{"compound": "Ga1 O32 Sn15", "space_group": "Fmmm, #69", "method": "B3LYP", "formation energy [eV/atom]": -1.61}
{"compound": "Bi4 In1 Pd15", "space_group": "P4/mmm, #123", "method": "MS2", "formation energy [eV/atom]": -0.30}
{"compound": "Hf9W4Fe", "space_group": "P63/mmc", "method": "DFT-r2SCAN", "formation energy [eV/atom]": -0.05}
{"compound": "Ba1 Ni1 O5 Tb2", "space_group": "Immm, #71", "method": "r2SCAN+U", "formation energy [eV/atom]": -3.14}
{"compound": "Cu2GaAlTe4", "space_group": "I-4", "method": "DFT-r2SCAN", "formation energy [eV/atom]": -0.38}
{"compound": "half-Heusler LaPtBi", "space_group": "F-43m, #216", "method": "rev-vdW-DF2", "formation energy [eV/atom]": -1.03}
{"compound": "Ga2 Si1 Te1", "space_group": "I-42d, #122", "method": "DFT-HSE06", "formation energy [eV/atom]": -0.21}
{"compound": "Bi4 Pd1 Pr2", "space_group": "P-4m2, #115", "method": "r2SCAN+rVV10", "formation energy [eV/atom]": -0.78}
{"compound": "Ca2Pt7HgP3", "space_group": "I-4m2", "method": "DFT-r2SCAN", "formation energy [eV/atom]": -0.84}
{"compound": "C₂H₄B₂O₂", "space_group": "C2/c, #15", "method": "r2SCAN+rVV10", "formation energy [eV/atom]": -0.27}
{"compound": "Cd1 Cl8 Tl2", "space_group": "C2/m, #12", "method": "r2SCAN+rVV10", "formation energy [eV/atom]": -1.06}
{"compound": "K16Na16ThO3(TeO3)15", "space_group": "P3", "system": "no spin", "method": "DFT-r2SCAN", "formation energy [eV/atom]": -1.65}
{"compound": "zinc-blende MgTe", "measured": "MgTe (phase not stated): formation enthalpy -50 kcal/mol, or -1.08 eV/atom (298 K)", "method": "vdW-DF3-opt2", "formation energy [eV/atom]": -0.87}
{"compound": "Al4 C2 S1 Se1", "space_group": "P2₁, #4", "method": "DFT-r2SCAN", "formation energy [eV/atom]": -0.65}
{"compound": "O3 Sr1", "space_group": "Aea2, #41", "method": "r2SCAN+rVV10", "formation energy [eV/atom]": -1.57}
{"compound": "O5 Sc2 Ti1", "space_group": "Cmcm, #63", "method": "DFT-r2SCAN", "formation energy [eV/atom]": -3.67}